We ran HSEsol on Fe substituting for Mo (Fe_Mo) in MnMo₄B₂Si (Fmmm) (1/16 substitution) (remark: not the ground state) and found that its density of states within about 0.4 eV of the Fermi level is 0.381 states/eV per atom, its spin polarisation near the Fermi level is 21.55 %, its net spin moment of the cell is 14.75 μB and its largest spin moment on one atom is 3.238 μB.

We ran DFT (PBEsol) on PdPtLa₂P₂ (P6̄m2) and found that its density of states within about 0.4 eV of the Fermi level is 0.397 states/eV per atom.

We ran hybrid DFT (HSE06) on a neutral vacant Ti site (Va_Ti) (site 2 of 2) in IrTi₂WO₈ (Cmm2) (supercell size: 24 atoms) and found that its density of states within about 0.4 eV of the Fermi level is 0.168 states/eV per atom.

When a neutral vacant Ti site (Va_Ti) in Mo₂NbTi (Fm3̄m) (supercell size: 32 atoms) is calculated with DFT (r2SCAN), the density of states within about 0.4 eV of the Fermi level is 0.996 states/eV per atom.